Simulation summary

V_O in low-density a-InGaZnO4 (5.53 g/cm³), 168-atom sample no. 2; HSE06 + transition-state theory with r2SCAN prefactors (remark: a learned potential made the glass; not checked against measurements); lg(D / cm² s⁻¹) at 100 °C, Fermi level at EC, with trapping at charge 0: -23.2; lg(D / cm² s⁻¹) at 200 °C, Fermi level at EC, with trapping at charge 0: -18.8; lg(D / cm² s⁻¹) at 300 °C, Fermi level at EC, with trapping at charge 0: -16.0; lg(D / cm² s⁻¹) at 400 °C, Fermi level at EC, with trapping at charge 0: -14.0